Relaxed structures from a DFT study of the reaction SiH3N(CH3)2* → SiH2N(CH3)2* + H* on Si-terminated TaSi2(10-12) precovered with 7.9 Cl per nm²

They can include metastable forms and reference structures, such as a clean host or a free molecule. Learned potentials proposed many of the starting structures, and made any amorphous part.

A slab (Cl12Si60Ta27), relaxed in rev-vdW-DF2 with the first 45 atoms held:
99
Lattice="14.3049 0 0 -4.6427 10.6756 0 0 0 25" pbc="T T F"
Si 10.787 1.638 6
Si 6.519 2.264 6.038
Si -0.298 5.197 6
Si 9.74 5.822 6.038
Si 2.923 8.755 6
Si -1.344 9.381 6.038
Si 13.721 0.529 6.488
Si 2.636 4.087 6.488
Si 5.857 7.646 6.488
Ta 8.317 0.564 6.88
Si 4.068 1.101 6.86
Ta 11.538 4.123 6.88
Si 7.289 4.66 6.86
Ta 0.454 7.681 6.88
Si 10.509 8.218 6.86
Ta 0.257 3.004 7.31
Ta 3.478 6.563 7.31
Ta 6.698 10.121 7.31
Ta 1.67 0.107 7.74
Ta 4.891 3.665 7.74
Ta 8.112 7.224 7.74
Si 9.069 3.049 7.759
Si -2.015 6.607 7.759
Si 1.205 10.166 7.759
Si 12.182 1.921 8.132
Si 1.098 5.48 8.132
Si 4.319 9.038 8.132
Si 6.761 2.045 8.581
Si 2.493 2.671 8.62
Si 9.981 5.604 8.581
Si 5.714 6.229 8.62
Si -1.103 9.162 8.581
Si 8.935 9.788 8.62
Si 9.695 0.936 9.069
Si -1.389 4.494 9.069
Si 1.831 8.053 9.069
Si 0.042 1.508 9.442
Si 3.263 5.067 9.442
Si 6.483 8.625 9.442
Ta 4.291 0.971 9.461
Ta 7.512 4.53 9.461
Ta 10.733 8.088 9.461
Ta 10.536 3.411 9.891
Ta -0.548 6.97 9.891
Ta 2.672 10.528 9.891
Ta 11.959 0.499 10.298
Si 5.027 3.456 10.325
Ta 0.872 4.079 10.275
Si 8.29 7.024 10.347
Ta 4.088 7.633 10.31
Si -2.807 10.579 10.313
Si 8.17 2.318 10.698
Si 11.399 5.859 10.685
Si 0.277 9.442 10.666
Si 5.861 6 11.216
Si 1.705 6.635 11.178
Si 4.92 10.247 11.153
Si 2.696 2.464 11.253
Si 12.779 3.08 11.278
Si 9.167 9.529 11.258
Si 8.872 4.92 11.673
Si 5.681 1.363 11.76
Si -2.241 8.508 11.753
Ta 0.26 1.383 11.99
Ta 3.453 4.954 11.989
Ta 6.725 8.574 11.963
Si 2.399 8.996 12.042
Si 10.466 1.908 12.07
Si -0.694 5.374 12.113
Ta 3.327 0.236 12.403
Ta 6.548 3.79 12.364
Ta 9.73 7.286 12.59
Ta 11.093 4.462 12.836
Ta 0.051 7.948 12.773
Si 12.066 0.361 12.937
Ta 7.957 0.783 12.861
Si 1.112 3.765 12.86
Si 4.422 8.146 12.914
Si 7.314 6.343 13.106
Si 4.195 2.785 13.277
Si -3.646 10.025 13.275
Si 8.87 3.075 13.405
Si -2.188 6.738 13.402
Si 0.931 10.234 13.506
Si 1.282 5.877 13.821
Si 5.371 10.168 13.912
Si -0.749 1.767 14.248
Cl 3.896 6.411 14.184
Cl 6.617 5.021 14.728
Cl 9.54 8.804 14.727
Cl 9.807 5.624 14.795
Cl 2.549 0.04 14.856
Cl 12.257 3.434 14.89
Cl 6.756 0.368 15.135
Cl -1.2 7.591 15.105
Cl 4.064 2.833 15.382
Cl 1.292 5.383 15.88
Cl 5.784 9.676 15.92
Cl -0.367 1.159 16.188
